Calculated properties

Task: estimate the r²SCAN with HSE06 band edges result for N_O in Tm6UO12 (No. 148) (site 18f at 0.03 0.2 0.89) (remark: further charges may be stable; 4f levels left out).
Answer: transition level above valence band (+3/+2) 0.90 eV, transition level below conduction band (+3/+2) 2.82 eV, transition level above valence band (+2/0) 1.39 eV, transition level below conduction band (+2/0) 2.33 eV, transition level above valence band (0/-1) 1.62 eV and transition level below conduction band (0/-1) 2.10 eV